hexagonal cadmium(II) telluride by GLLB-SC -> hole eff. mass (directional harmonic avg.) 0.244 m_0 [experimental value: CdTe (F-43m): hole mass 0.72 m_e]
C₂₀H₈Se₂ (space group P2₁/c, no. 14) by r²SCAN+D3(BJ)-ATM -> hole eff. mass (directional harmonic avg.) 3.684 m_0
AgZnAlSe₃ (space group Cm, no. 8), Cm-type order, 57% pairs of dissimilar atoms by GAM -> hole eff. mass (directional harmonic avg.) 0.993 m_0
C18H10Cl2O2S2 (space group P-1), at 1 GPa by r²SCAN+D4 (remark: doubtful) -> hole eff. mass (directional harmonic avg.) 4.496 m_0
C₆H₆AlIO₂ (space group P1̄, no. 2) by vdW-DF2 (remark: doubtful) -> hole eff. mass (directional harmonic avg.) 2.740 m_0
PbTl2Se2O8 (space group R-3m) by DFT (r2SCAN) (remark: doubtful: two programs disagree under PBEsol) -> hole eff. mass (directional harmonic avg.) 2.482 m_0
Sb4S3Se2Te (space group P3m1) by r²SCAN+D3(BJ) -> hole eff. mass (directional harmonic avg.) 1.246 m_0
C₁₄H₁₂N₂O₄ (space group P1̄, no. 2), at p = 6 GPa by rVV10 (remark: doubtful: two programs disagree under rVV10) -> hole eff. mass (directional harmonic avg.) 5.084 m_0
Sr₂SnTe₃ (space group P3̄m1, no. 164) by DFT (r2SCAN) -> hole eff. mass (directional harmonic avg.) 0.524 m_0, GH 22.84 GPa, Hill Young's modulus EH 56.91 GPa, C11 65.12 GPa, C12 17.91 GPa
MgTa₂O₆ (magnesium ditantalate) (space group Cmmm, no. 65) by DFT (r2SCAN) (remark: doubtful) -> hole eff. mass (directional harmonic avg.) 2.974 m_0
HfCl4 (space group P2/c), -2% biaxial strain in the (001) plane by rev-vdW-DF2 (remark: doubtful) -> hole eff. mass (directional harmonic avg.) 1.602 m_0
SbGaF₆ (space group R3̄, no. 148) by MN15-L (remark: doubtful) -> hole eff. mass (directional harmonic avg.) 2.003 m_0
SrZrTeO₆ (space group P312, no. 149) by DFT (r2SCAN) -> hole eff. mass (directional harmonic avg.) 5.276 m_0, median optical excitation energy 9.662 eV
Mg₂HgSe₂Te (space group Cmc2₁, no. 36) by DFT (r2SCAN) -> hole eff. mass (directional harmonic avg.) 0.432 m_0
PSe₂ (space group C2, no. 5) by rMS-RPBEl -> hole eff. mass (directional harmonic avg.) 1.390 m_0
In2AlGaSe6 (space group R3m) by r²SCAN+D4 -> hole eff. mass (directional harmonic avg.) 0.735 m_0
Sr₂HfPtO₆ (space group C2/m, no. 12), at p = 5 GPa by DFT (r2SCAN) (remark: doubtful) -> hole eff. mass (directional harmonic avg.) 2.910 m_0
B5AlN4P2 (space group R3), +1% biaxial strain in the (0001) plane, other dimensions held by DFT (r2SCAN) -> hole eff. mass (directional harmonic avg.) 0.830 m_0, strain energy per atom 3.693 meV/atom, avg. in-plane stress (+ = tension) 6.746 GPa
CsNbCl6 (space group F-43m) by hybrid DFT (HSE06) (remark: doubtful) -> hole eff. mass (directional harmonic avg.) 2.841 m_0
scheelite-type strontium molybdate(VI) (space group I4₁/a, no. 88) by DFT (r2SCAN) -> hole eff. mass (directional harmonic avg.) 2.477 m_0
HCl (hydrogen chloride) (space group Pnma, no. 62), at p = 6 GPa by rev-vdW-DF2 -> hole eff. mass (directional harmonic avg.) 0.979 m_0
In₈P₇Sb (space group P4̄m2, no. 115) by DFT (PBEsol) (remark: doubtful: the gap is so narrow that the bands may be inverted) -> hole eff. mass (directional harmonic avg.) 0.070 m_0
C₁₆H₄F₆P₂Se₂ (space group P1̄, no. 2) by r²SCAN+D3(BJ) -> hole eff. mass (directional harmonic avg.) 2.341 m_0, GH 6.50 GPa, Hill Young's modulus EH 16.68 GPa, polycrystalline Poisson's ratio ν (Hill average) 0.283
CuSbS₂ (copper antimony disulphide) (space group Pnma, no. 62), at p = 3 GPa by DFT (PBEsol) -> hole eff. mass (directional harmonic avg.) 2.077 m_0, median optical excitation energy 2.813 eV
TlAt (thallium(I) astatide) (space group Fm3̄m, no. 225) by DFT-LDA -> hole eff. mass (directional harmonic avg.) 0.331 m_0, GH 8.70 GPa, Hill Young's modulus EH 23.04 GPa, C11 57.59 GPa, C12 3.88 GPa
BaAgPTe₄ (space group I4̄, no. 82) by mBJ -> hole eff. mass (directional harmonic avg.) 0.656 m_0, median optical excitation energy 4.160 eV
Pb₅SnTe₆ (space group C2/m, no. 12) by DFT (r2SCAN) -> hole eff. mass (directional harmonic avg.) 0.116 m_0
Cd5MgS5Se (space group Cm) by DFT (r2SCAN) -> hole eff. mass (directional harmonic avg.) 0.493 m_0
Na₄K₂I₅Cl (space group C2/m, no. 12) by DFT (r2SCAN) -> hole eff. mass (directional harmonic avg.) 0.994 m_0
ZrTiO₄ (zirconium titanate) (space group Pmmm, no. 47), +1.2% [010] uniaxial strain by DFT-LDA -> hole eff. mass (directional harmonic avg.) 2.351 m_0
CuCrCl₃Br (space group P1, no. 1) by DFT (PBEsol) (remark: not the ground state; doubtful: the gap is so narrow that the bands may be inverted) -> hole eff. mass (directional harmonic avg.) 2.766 m_0
AlN (space group F-43m), +1.5% shear strain between [110] and [001] by MGGAC -> hole eff. mass (directional harmonic avg.) 0.712 m_0